Computed values

Crystal & Space group & Theory & Result & experiment \\
\hline
monoclinic B1 Li1 O2 & P2$_1$ & DFT (r2SCAN) & D$_{calc}$ 2.20 g/cm^3; E$_{compound}$ − E$_{competing}$ phases 21 meV atom⁻¹; cohesion energy 5.90 eV per atom & B1 Li1 O2 (P21/c): density 2.223 g/cm³ (298 K) \\
PbMnF6 & R-3 & r2SCAN+U & D$_{calc}$ 5.06 g/cm^3 & - \\
tetragonal B4 Co4 Y1 & P4$_2$/nmc & DFT (PBE) & D$_{calc}$ 6.99 g/cm^3; E$_{compound}$ − E$_{competing}$ phases 17 meV atom⁻¹; cohesion energy 5.98 eV per atom; DOS(E$_F$) 0.67 per eV per atom & - \\
hexagonal U$_3$O$_8$ & - & r2SCAN+rVV10 & D$_{calc}$ 8.50 g/cm^3; E$_{compound}$ − E$_{competing}$ phases -2 meV atom⁻¹; cohesion energy 7.15 eV per atom; DOS(E$_F$) 0.50 per eV per atom & U3O8 (Amm2): density 8.38 g/cm³ \\
hexagonal Cl1 Gd2 Mn2 & P6$_3$/mmc & r2SCAN+rVV10 & D$_{calc}$ 6.88 g/cm^3; cohesion energy 4.06 eV per atom; DOS(E$_F$) 0.41 per eV per atom & - \\
triclinic Bi1 Cu1 O8 W2 & P$\bar{1}$ & DFT (PBE) & D$_{calc}$ 7.64 g/cm^3; E$_{compound}$ − E$_{competing}$ phases 26 meV atom⁻¹; cohesion energy 5.73 eV per atom & - \\
rhombohedral Bi1 Hf1 S6 Ta1 & R3 & r2SCAN+rVV10 & D$_{calc}$ 6.07 g/cm^3; E$_{compound}$ − E$_{competing}$ phases 28 meV atom⁻¹; cohesion energy 5.12 eV per atom & - \\
rhombohedral Ge1 O6 Rb2 Te1 & R3 & DFT (r2SCAN) & D$_{calc}$ 5.01 g/cm^3; E$_{compound}$ − E$_{competing}$ phases 29 meV atom⁻¹; cohesion energy 4.07 eV per atom & - \\
Hg3IBr5 & Cmc21 & r2SCAN+rVV10 & D$_{calc}$ 6.32 g/cm^3 & - \\
hexagonal Be1 Si1 U1 & P6$_3$/mmc & DFT (PBE) & D$_{calc}$ 9.06 g/cm^3; E$_{compound}$ − E$_{competing}$ phases 40 meV atom⁻¹; cohesion energy 5.07 eV per atom; DOS(E$_F$) 2.36 per eV per atom & - \\
rhombohedral As3 Cd4 Rb1 & R$\bar{3}$m & r2SCAN+rVV10 & D$_{calc}$ 5.90 g/cm^3; cohesion energy 2.25 eV per atom & - \\
hexagonal Ba2 Ni1 O6 Rh1 & P6$_3$mc & r2SCAN+U & D$_{calc}$ 6.56 g/cm^3 & - \\